a Si vacancy near the interface of SiO2 on Si(111), 4.9 Å into the Si from interface 1, at a site bonded to 4 Si
functional: HSE06
remark: one site in one model; one charge is only metastable; a nearby site is lower; a lower state of another sort isn't counted; this method missed its lab check
thermodynamic transition level ε(+2/+1) relative to the Si valence band maximum: -0.26 eV
E_c − E(+2/+1), Si: 1.38 eV
E_t − E_v (+2/+1), a-SiO2: 3.24 eV
depth of the (+2/+1) defect level below the conduction band edge of amorphous SiO2: 4.23 eV
thermodynamic transition level ε(+1/0) relative to the Si valence band maximum: -0.03 eV
E_c − E(+1/0), Si: 1.15 eV